r2SCAN+rVV10 gives CsBa₂As₅ (No. 36) a volume of 31.4 Å³/atom.

r2SCAN predicts that CaPb₃Te₄ (No. 166) has a volume of 34.5 Å³/atom.